Computed values

bilayer of BiTeCl (Te-Bi-Cl from the bottom) in AbC AbC stacking, sites lettered from the bottom, anions in capitals by r²SCAN+rVV10 (remark: not checked against measurements) => electrostatic potential step (vacuum above minus below) -1933.0 mV, electron transfer from the lower layer to the upper -1.27 ×10¹² cm⁻²